Simulation summary

| formula | symmetry | case | theory | computed LDA band gap [eV] | lab value |
|---|---|---|---|---|---|
| Lu2InSi2 | P4/mbm | compare: mixture | DFT-LDA | 0.00 | - |
| PdSn | Pnma | compare: mixture | DFT-LDA | 0.00 | band gap = 0 eV (B31, a metal, no gap) |
| NiPt₂ | P3̄m1 | compare: elements | DFT-LDA | 0.00 | - |
| Mo₃Sb | Pm3̄n | compare: elements | DFT-LDA | 0.00 | - |
| Sc₆FePd₂ | P6̄2m | compare: mixture | DFT-LDA | 0.00 | - |
| Ca₃MnN₃ | P6₃/m | compare: structure | DFT-LDA | 0.00 | - |
| BiZn₂Ta₃O₁₂ | P4̄2₁m | compare: mixture | DFT-LDA | 1.41 | - |
| LiGdSiO4 | Pnma | compare: structure | DFT-LDA | 3.39 | - |